Computed values

Q: What does PBEsol give for RbTlIn2Cl4 (P2/m, no. 10) (remark: doubtful)?
A: The electron effective mass is 0.38 m₀.

Task: estimate the r2SCAN result for O replacing N in V3AsN (Cmcm, no. 63) (on 1 of 6 sublattice sites).
Answer: a-axis lattice constant 3.163 Å, lattice parameter b 9.940 Å, c-axis lattice parameter 7.530 Å, ⟨dNN⟩ (dopant site, 6-fold coordination) 2.045 Å and lattice volume change on a per-atom basis 0.035 %

Q: What does HISS give for a (001)-oriented LaZnGa3 surface (P2_1/m, no. 11) (t_film = 5.7 Å)?
A: The density of states within about 0.2 eV of the Fermi energy is 0.243 states/eV per atom.

Q: What does r2SCAN+rVV10 give for a neutral O interstitial in Ti2WCu (P4/mmm) (32-atom cell)?
A: The density of states within about 0.4 eV of the Fermi energy is 0.861 states/eV per atom.

Task: estimate the PBEsol result for the neutral Pt vacancy (next to 2 Co, 8 Pt and 2 Sn) in CoPt6Sn (P4/mmm, no. 123) (vs. pure elements, 32 atoms/cell).
Answer: defect formation energy 1.06 eV

Q: What does r2SCAN give for a (100)-oriented LaZn3Al surface (I4mm, no. 107) (t_film = 8.6 Å)?
A: The mean nearest-neighbour (NN) spacing is 2.639 Å, the film thickness (nucleus to nucleus) is 6.607 Å and the shortest interatomic distance d_min is 2.451 Å.

Task: estimate the HSE06 result for Bi replacing Sn (site 1 of 2) in ordered Sn0.5Si1.5GeC (Pm, no. 6) (on 1 of 4 sublattice sites).
Answer: density of states within about 0.4 eV of the Fermi energy 0.102 states/eV per atom

Q: What does TM give for a neutral Mg-on-Al antisite in Mg3RhAl3Si2 (P31m, no. 157) (supercell of 54 atoms)?
A: The density of states within about 0.4 eV of the Fermi energy is 0.330 states/eV per atom.